First-principles data

[r2SCAN+rVV10] P-3m1 TiSe2(0001) on C2/m CuNbO3(021): minimum interfacial distance = 2.66 angstrom, interface dipole barrier = -0.125 eV
[r2SCAN+rVV10] P6/mmm YB2(10-10) on Pnma Pt3Ge2(100), fit 2: minimum interfacial distance = 1.94 angstrom
[r2SCAN+rVV10] film of cubic TiN(100) on tetragonal ZnIn₂Se₄(001), fit 2: minimum interfacial distance = 2.66 angstrom, interface dipole barrier = -1.63 eV
[r2SCAN+rVV10] Imma Zn2SnO4(001) [spinel (100)] on Fd-3m Si(100): minimum interfacial distance = 1.70 angstrom, interface dipole barrier = -1.09 eV
[r2SCAN+rVV10] film of cubic Au(110) on orthorhombic P₂O₅(100): minimum interfacial distance = 2.72 angstrom, interface dipole barrier = 0.249 eV
[r2SCAN+rVV10] film of monoclinic HfTe₃(001) on tetragonal PrSF(001): minimum interfacial distance = 3.73 angstrom, interface dipole barrier = -0.566 eV
[r2SCAN+rVV10] film of cubic NdCd(110) on trigonal HfSe₂(0001): minimum interfacial distance = 2.85 angstrom, interface dipole barrier = -1.49 eV
[r2SCAN+rVV10] film of hexagonal LaCu₂(0001) on orthorhombic Sr₂GeSe₄(100): minimum interfacial distance = 2.84 angstrom, interface dipole barrier = 0.130 eV